{"formula": "HBr adsorbed on fluorinated MgO(111) with 13.1 bridging F per nm²", "case": "molecularly adsorbed at 1.09 per nm²", "xc": "r2SCAN+rVV10", "smallest H-acceptor separation among adsorbate-donated Br-H···F hydrogen bonds [Å]": 2.18, "largest Δr(Br–H) upon adsorption [Å]": 0.003}
{"formula": "HBr/Si(111):OH, with each top-layer Si bonded to a single OH", "case": "molecularly adsorbed at 0.87 per nm²", "xc": "r2SCAN+rVV10", "remark": "an idealized termination; at best metastable, as a reacted form is lower in r2SCAN+rVV10", "smallest H-acceptor separation among surface-donated O-H···Br hydrogen bonds [Å]": 2.72, "largest Δr(Br–H) upon adsorption [Å]": 0.007}